Calculated properties

Compound; Case; Theory; Remark; Polymorph energy of the bulk from which the slab was cut, measured from the monoclinic (P21/c) bulk [meV per cation]
freestanding HfO2 membrane with (011) faces and 3 cation layers, derived from the centrosymmetric Pbcn polymorph; indices in the a, b, c = 4.9, 5.7, 5.2 Å setting, adsorbate-free; LDA on r²SCAN+rVV10 geometries; not checked against measurements; 184.9